Computed values

crystal, system, theory, remark, binding energy Eb of the carbon 1s level with respect to the vacuum level of the surface without adsorbates (calibrated to one measured line) [eV]
fluorinated (001) surface of monoclinic HfO2 with a bridging F coverage of 7.6 nm⁻², "C atom (bonded to 2 H, O and C) of intact adsorbed EtOH, at a coverage of 0.95/nm²", PBEsol ΔSCF on r²SCAN+rVV10 geometries, "its lab check passed, but had no case like this; one of several forms of this termination; the surface is metastable, as it has a lower form", 292.31
amorphous SiO2 with a surface fluorine density of 4.1 nm⁻², "C atom (bonded to 3 H and N; C-N 1.49 Å) of intact adsorbed Hf(NEtMe)4, at a coverage of 0.69/nm²", HSE06 ΔSCF on r²SCAN+rVV10 geometries, "its lab check passed, but had no case like this; one small patch, and a learned potential made the glass; the surface is metastable, as it has a lower form", 291.59